First-principles data

| Crystal | Space group | System | Functional | Calculated energy band gap [eV] |
|---|---|---|---|---|
| Pb4Zr2Sb2O13 | #44 | at 9 GPa | HSE06@PBE | 2.50 |
| PbSnPBi | R3m | - | r2SCAN+rVV10 | 0.00 |